Calculated properties

We ran r²SCAN on r²SCAN+rVV10 geometries on a surface Ti atom (bonded to 5 N, and to Cl of the adsorbate; 0.1 Å above the adsorbate-free surface's top heavy atom) beside reacted ClF3 (split into Cl (on Ti) and 3 × F (on Ti)) on clean (100)-oriented TiN surface (adsorbed at a surface density of 0.86 × 10¹⁴ per cm²) (remark: other products may be lower) and found that its atoms-in-molecules (AIM) charge on Ti in the ground state is 1.95 e and its final-state partial charge on Ti from Bader analysis, including the charge of the core hole is 1.58 e.
When a Ti atom (bonded to 3 O at 1.78 to 2.32 Å and 2 N at 1.94 to 2.05 Å; 1.7 Å from the defect's centre; 0.8 Å outside the electrode's outer plane) at a Ti vacancy (in the electrode's outer plane) in a stack of monoclinic ZrO2(010) sandwiched between TiN(001) electrodes with an excess of 5.5 O atoms/nm² is calculated with DFT-r2SCAN (remark: one small model of the interface; includes a wider rearrangement of the stack; atoms move off their sites), the titanium net charge from Bader partitioning of the ground-state density is 2.19 e.
When a surface Ti atom (bonded to 6 Si, and to N of the adsorbate; 0.1 Å below the adsorbate-free surface's top heavy atom) beside adsorbed atomic N on clean (001)-oriented C54 TiSi2 surface (adsorbed at a surface density of 0.64 × 10¹⁴ per cm²) is calculated with r²SCAN on r²SCAN+rVV10 geometries (remark: the thin slab distorts; the surface is metastable, as it has a lower form), the atoms-in-molecules (AIM) charge on Ti in the ground state is 1.28 e and the final-state partial charge on Ti from Bader analysis, including the charge of the core hole is 0.88 e.
We ran r²SCAN on r²SCAN+rVV10 geometries on a surface Ti atom (bonded to 5 O, and to Cl of the adsorbate; 1.6 Å below the adsorbate-free surface's top heavy atom) beside the adsorbed product of the step O-H* + TiCl4 → O-TiCl3* + HCl on hydroxylated anatase TiO2(001), with 4.7 terminal OH per nm² (coverage 0.78 per nm²) (remark: the real surface's full reconstruction is left out; the product may have lower forms) and found that its atoms-in-molecules (AIM) charge on Ti in the ground state is 2.31 e and its final-state partial charge on Ti from Bader analysis, including the charge of the core hole is 2.09 e.
When one Ti atom on a free-standing trigonal-prismatic (1H) WSe2 monolayer with two adjacent Se top-bottom pairs missing (at its adsorption site) is calculated with r²SCAN+rVV10, the atoms-in-molecules (AIM) charge on Ti is 1.13 e, the Ti magnetic moment (Hirshfeld) is 0.85 μ_B, the total spin magnetic moment is 2 μ_B, the minimum Ti–W distance is 2.56 angstrom and the minimum Ti–Se distance is 2.65 angstrom.
When a Ti-on-Al substitution in CuAl2 (I4/mcm) is calculated with DFT-r2SCAN, the partial charge on titanium from Bader analysis is 1.11 e, the atomic magnetic moment of titanium is 0.28 μ_B, the relaxation volume ΔV_rel is 0.7 Å3, the minimum Ti-Cu distance is 2.66 angstrom and the minimum Ti-Al distance is 2.69 angstrom.
When lone Ti atom on a substrate-free h-BN monolayer with a four-atom hole left by taking out one B and its three nearest neighbours (at its adsorption site) is calculated with r²SCAN+rVV10, the atoms-in-molecules (AIM) charge on Ti is 1.12 e, the Ti magnetic moment (Hirshfeld) is 1.75 μ_B, the total spin magnetic moment is 2 μ_B and the minimum Ti–B distance is 2.35 angstrom.
When a Ti-on-Si substitution in MoSi2 (I4/mmm) is calculated with DFT-r2SCAN, the partial charge on titanium from Bader analysis is 1.32 e, the atomic magnetic moment of titanium is 0.0 μ_B, the relaxation volume ΔV_rel is 5.4 Å3, the minimum Ti-Si distance is 2.61 angstrom and the minimum Ti-Mo distance is 2.64 angstrom.
When a Ti atom (in C8H25N4Ti, which has no bond to the surface; bonded to 4 N) of reacted Ti(NMe2)4 (turned into C8H25N4Ti (with H from the slab, with no bond to the surface)) on Ru(0001), with a full layer of H in fcc hollows (coverage 0.99 per nm²) is calculated with r²SCAN on r²SCAN+rVV10 geometries (remark: other products may be lower), the atoms-in-molecules (AIM) charge on Ti in the ground state is 1.99 e.